tetragonal LaCu5F8 (I-4m2) was studied in r2SCAN, where its electron effective mass equals 1.17 m_e.
Within vdW-DF2, monoclinic Na2LaBiTe4 (P2/m) (remark: doubtful) is found to have an electron effective mass of 0.24 m_e.